Formula  Symmetry  System  Functional  Remark  Result
Ca<sub>3</sub>Pd<sub>9</sub>B<sub>2</sub>Ge  P-3, #147  -  HSE03  -  D(E) averaged from about 0.4 eV below to about 0.4 eV above E<sub>F</sub> 0.291 states/eV per atom
SrMg<sub>2</sub>PtIn  I4mm, #107  neutral Sr vacancy, periodic cell with 25 atoms  hybrid DFT (HSE06)  -  D(E) averaged from about 0.4 eV below to about 0.4 eV above E<sub>F</sub> 0.406 states/eV per atom
NiAs-type AlAs  P63/mmc  -  r2SCAN+rVV10  -  D(E) averaged from about 0.4 eV below to about 0.4 eV above E<sub>F</sub> 0.176 states/eV per atom
HfZrSe<sub>2</sub>Te<sub>2</sub>  P3m1, #156  neutral Hf vacancy (next to 6 Te), periodic cell with 48 atoms  optB86b-vdW  doubtful: the cell, or its vacuum, may be too small for this result  D(E) averaged from about 0.4 eV below to about 0.4 eV above E<sub>F</sub> 0.311 states/eV per atom
ZrS  P4/nmm, #129  Hf at the Zr position, 1 of 16 replaced  optB86b-vdW  -  D(E) averaged from about 0.4 eV below to about 0.4 eV above E<sub>F</sub> 0.612 states/eV per atom
Fe<sub>2</sub>Co<sub>3</sub>  P-6m2, #187  -  rMS-RPBEl  -  D(E) averaged from about 0.4 eV below to about 0.4 eV above E<sub>F</sub> 0.976 states/eV per atom; spin polarization near the Fermi level -66.37 %; max. atomic spin moment m<sub>s</sub> 2.625 Bohr magnetons
cubic Nb<sub>3</sub>Sn  -  -  vdW-DF-cx  -  D(E) averaged from about 0.4 eV below to about 0.4 eV above E<sub>F</sub> 1.147 states/eV per atom
Zr5CSb3  P63/mcm  neutral O interstitial, 36-atom cell  DFT (r2SCAN)  -  D(E) averaged from about 0.4 eV below to about 0.4 eV above E<sub>F</sub> 0.479 states/eV per atom
ScPt<sub>6</sub>Al  P4/mmm, #123  neutral Pt on the Al site, periodic cell with 32 atoms  HSE12  -  D(E) averaged from about 0.4 eV below to about 0.4 eV above E<sub>F</sub> 0.560 states/eV per atom
Cr<sub>2</sub>Fe  Fmmm, #69  -  SCAN+rVV10  -  D(E) averaged from about 0.4 eV below to about 0.4 eV above E<sub>F</sub> 0.714 states/eV per atom; spin polarization near the Fermi level 13.27 %; max. atomic spin moment m<sub>s</sub> 2.331 Bohr magnetons
Zr<sub>2</sub>InAl  P4/mmm, #123  -  DFT-PBEsol  doubtful: the average over energy may be far from the value at the Fermi level itself, and can even change the other way  D(E) averaged from about 0.4 eV below to about 0.4 eV above E<sub>F</sub> 0.669 states/eV per atom
BaMnGa2Ge  P2/m  In substituting for Ga, 1 in 12  hybrid DFT (HSE06)  -  D(E) averaged from about 0.4 eV below to about 0.4 eV above E<sub>F</sub> 0.280 states/eV per atom
Sc<sub>4</sub>BiTe<sub>2</sub>Se  P2/m, #10  S at the Se position, 1 of 4 replaced  hybrid DFT (HSE06)  -  D(E) averaged from about 0.4 eV below to about 0.4 eV above E<sub>F</sub> 0.323 states/eV per atom
Ag<sub>3</sub>Cu<sub>4</sub>  P1, #1  neutral Ag on the Cu site (next to 6 Ag and 5 Cu), periodic cell with 35 atoms  WC  -  D(E) averaged from about 0.4 eV below to about 0.4 eV above E<sub>F</sub> 0.281 states/eV per atom
Ti<sub>4</sub>SiCN  Cmc2<sub>1</sub>, #36  -  DFT (r2SCAN)  -  D(E) averaged from about 0.4 eV below to about 0.4 eV above E<sub>F</sub> 0.441 states/eV per atom; mixing enthalpy with respect to Cmcm Ti<sub>4</sub>SiN<sub>2</sub> and Cmcm Ti<sub>4</sub>SiC<sub>2</sub> -14.91 meV/atom
Rh<sub>2</sub>ZnSn<sub>4</sub>  R-3m, #166  Ag at the Zn position, 1 of 4 replaced  hybrid DFT (HSE06)  -  D(E) averaged from about 0.4 eV below to about 0.4 eV above E<sub>F</sub> 0.327 states/eV per atom
Sc<sub>3</sub>Cu<sub>4</sub>Sn<sub>2</sub>  P31m, #157  Fe at the Cu position (9-fold site), 1 of 12 replaced  r2SCAN+rVV10  -  D(E) averaged from about 0.4 eV below to about 0.4 eV above E<sub>F</sub> 0.571 states/eV per atom; spin polarization near the Fermi level -5.22 %; total spin moment per cell 2.857 Bohr magnetons; max. atomic spin moment m<sub>s</sub> 2.909 Bohr magnetons
Pt2AgAuGa4  Pm  -  optB86b-vdW  -  D(E) averaged from about 0.4 eV below to about 0.4 eV above E<sub>F</sub> 0.277 states/eV per atom
La<sub>2</sub>Ga<sub>2</sub>Sn  P4/mbm, #127  Al at the Sn position, 1 of 6 replaced  DFT (r2SCAN)  -  D(E) averaged from about 0.4 eV below to about 0.4 eV above E<sub>F</sub> 0.533 states/eV per atom
Ta<sub>2</sub>NbMoB<sub>4</sub>  Amm2, #38  neutral B vacancy (site 3 of 3), periodic cell with 24 atoms  DFT-PBEsol  -  D(E) averaged from about 0.4 eV below to about 0.4 eV above E<sub>F</sub> 0.276 states/eV per atom
Ca<sub>3</sub>Ru<sub>4</sub>Ga<sub>4</sub>  I-43m, #217  neutral Ca vacancy, periodic cell with 33 atoms  DFT (r2SCAN)  -  D(E) averaged from about 0.4 eV below to about 0.4 eV above E<sub>F</sub> 0.682 states/eV per atom
TiMnCoSn  F-43m, #216  neutral Mn on the Co site, periodic cell with 32 atoms  DFT-PBEsol  doubtful: the moment doesn't fit the electron count, so bands are partly filled on this k-mesh  D(E) averaged from about 0.4 eV below to about 0.4 eV above E<sub>F</sub> 0.704 states/eV per atom; spin polarization near the Fermi level -16.44 %; total spin moment per cell 1.585 Bohr magnetons; max. atomic spin moment m<sub>s</sub> 1.109 Bohr magnetons
Ba<sub>5</sub>Sn<sub>2</sub>Bi  Fmmm, #69  -  DFT-PBEsol  -  D(E) averaged from about 0.4 eV below to about 0.4 eV above E<sub>F</sub> 0.571 states/eV per atom
HfMoSb  I4/mmm, #139  neutral Hf on the Mo site, periodic cell with 30 atoms  optB88-vdW  -  D(E) averaged from about 0.4 eV below to about 0.4 eV above E<sub>F</sub> 0.402 states/eV per atom
MgNi<sub>4</sub>As<sub>2</sub>  P4<sub>2</sub>/mnm, #136  neutral Mg on the Ni site, periodic cell with 28 atoms  hybrid DFT (HSE06)  -  D(E) averaged from about 0.4 eV below to about 0.4 eV above E<sub>F</sub> 0.395 states/eV per atom
CoCu<sub>7</sub>  P4/mmm, #123  -  DFT (r2SCAN)  -  D(E) averaged from about 0.4 eV below to about 0.4 eV above E<sub>F</sub> 0.366 states/eV per atom; spin polarization near the Fermi level -21.99 %; max. atomic spin moment m<sub>s</sub> 1.770 Bohr magnetons
TaAg<sub>3</sub>  P4/mmm, #123  -  DFT (r2SCAN)  -  D(E) averaged from about 0.4 eV below to about 0.4 eV above E<sub>F</sub> 0.550 states/eV per atom
ScPdIn<sub>5</sub>  P4/mmm, #123  Ta at the Sc position, 1 of 4 replaced  HSE12  -  D(E) averaged from about 0.4 eV below to about 0.4 eV above E<sub>F</sub> 0.321 states/eV per atom
Au<sub>3</sub>In<sub>5</sub>Sn  P3m1, #156  -  optB88-vdW  -  D(E) averaged from about 0.4 eV below to about 0.4 eV above E<sub>F</sub> 0.348 states/eV per atom
Sc<sub>3</sub>Hf<sub>3</sub>MnBi<sub>2</sub>  P-62m, #189  -  DFT-PBEsol  -  D(E) averaged from about 0.4 eV below to about 0.4 eV above E<sub>F</sub> 1.002 states/eV per atom; spin polarization near the Fermi level 6.88 %; max. atomic spin moment m<sub>s</sub> 0.948 Bohr magnetons
Mg<sub>6</sub>RhAg  C2/m, #12  -  DFT (LDA)  -  D(E) averaged from about 0.4 eV below to about 0.4 eV above E<sub>F</sub> 0.339 states/eV per atom
Ta<sub>5</sub>Si<sub>3</sub>  Fmmm, #69  -  MS0  -  D(E) averaged from about 0.4 eV below to about 0.4 eV above E<sub>F</sub> 0.358 states/eV per atom